Computed values

Crystal  Space group  System  Theory  Remark  Result
α-quartz silicon(IV) oxide  -  C_Si-Cu_i pair, charge-state-specific ground-state geometry  HSE  not checked against measurements  charge-state +2 relaxation volume, Fermi level pinned to the valence band edge -14.0 Å³; relaxation volume at charge +2, Fermi level at the bottom of the conduction band 19.7 Å³
a-InGaZnO (In:Ga:Zn = 2:2:1)  -  O atom (neighbours Ga at 1.81 Å (which has 4 O), Zn at 2.00 Å (5 O), In at 2.16 Å (5 O); 2.41 Å from the defect) at interstitial H (charge -1; as H on metal; nearest metals Zn at 1.6 Å, In at 2.1 Å, Ga at 2.7 Å, In at 2.8 Å and In at 3.3 Å)  r²SCAN  such values missed their lab check; a learned potential made the glass; usually not the lowest form at this charge; includes a lasting rearrangement of the glass  ¹⁷O quadrupolar coupling constant C_Q -4.46 MHz; quadrupolar asymmetry parameter ηQ 0.25
CCHCHC(C)C* → CCHCHCC* + C* on Ru(10-15)  -  -  RPBE//rev-vdW-DF2  -  forward barrier Ea,fwd, referenced to the adsorbed reactant 1.07 eV
cubic wolfram  Im-3m, cubic  freestanding 0.73-nm-thick (111)-oriented thin film, 8 ML, T = 300 K, I ∥ [10-1]  RPBE on rescaled r2SCAN geometries  not checked against measurements; functionals differ widely on its moments  ballistic conductance per unit width for a Fermi level shift of -0.2 eV 4.55 G₀/nm; ballistic conductance per unit width for a Fermi level shift of -0.1 eV 5.35 G₀/nm; ballistic conductance per unit width for a Fermi level shift of +0.1 eV 6.45 G₀/nm; ballistic conductance per unit width for a Fermi level shift of +0.2 eV 5.30 G₀/nm
cubic ordered ZnSe0.25S0.75  P-43m, cubic  point defect Sb_Se, atomically ordered alloy  HSE  the host's gap may be too narrow; not checked against measurements  (+1/0) charge transition level above the VBM 0.67 eV; (+1/0) charge transition level below the CBM 2.37 eV; (0/−1) charge transition level above the VBM 1.33 eV; (0/−1) charge transition level below the CBM 1.70 eV
gas-phase dissociative electron attachment e⁻ + AlH2(OSiMe3) → AlH2 + OSiMe3⁻  -  -  CCSD(T)//ωB97X-D3(BJ)  not checked against measurements  reaction threshold energy from thermochemistry at 0 K 2.85 eV
Te adsorbed on free-standing single-layer 2H-WS2  -  -  rev-vdW-DF2  not checked against measurements  binding energy of the free neutral atom to the sheet (positive if bound) 1.07 eV
Sn/1T-ZrS2 monolayer with one upper-face S monovacancy (one Sn atom, no substrate)  -  binding site reached from above the sheet  r2SCAN+rVV10  the spin state depends on the k-mesh  m_Hirshfeld(Sn) 0.01 μ_B; net spin moment 2 μ_B
bare CoSi2(111), ending in a Si-Co-Si trilayer  -  Al atom (bonded to 3 C, and to Si and Co of the surface) of intact adsorbed AlEt3, coverage 0.91 per nm²  r2SCAN+rVV10  at best metastable, as a reacted form is lower  smallest bond length d(Al–C) 1.98 Å; largest bond length d(Al–C) 2.28 Å; r(Al_ads–Si_surf) 2.56 Å; r(Al_ads–Co_surf) 2.57 Å; z − z(top heavy atom of the adsorbate-free surface) 2.1 Å
the transition state of the gas-phase reaction MoO2Br2 + Si(OCH3)(OSiH3)3 → MoO2(OSi(OSiH3)3)Br + CH3Br  -  singlet path; second reactant: a molecular model of a methoxy group; surface modeled: silica  ωB97X-D3(BJ)  -  magnitude of the imaginary wavenumber 577 cm-1; Hirshfeld charge of the first reactant fragment -0.13 e
saddle point for the gas-phase Rh(CH2CHCH2)(CO)2 + AlH3 → RhH(CO)2 + AlH2(CH2CHCH2) ligand-exchange reaction  -  singlet channel, step 1 out of 2  ωB97X-D3(BJ)  -  d(Al–C) for the bond formed by the reaction 2.82 Å; aluminum-carbon bond order from Mayer analysis for the bond that the reaction forms 0.12
the gas-phase dissociation CuCl(SMe2)⁺ → Cu(SMe2)⁺ + Cl  -  -  ωB97M-V//ωB97X-D3(BJ)  not checked against measurements; the double hybrid and the other functionals disagree  reaction energy for dissociation at 0 K 1.72 eV